crystal & case & theory & average volume per atom [Å³/atom] \\
\hline
L12 Ni3Cu & at 4 GPa & PBEsol & 10.4 \\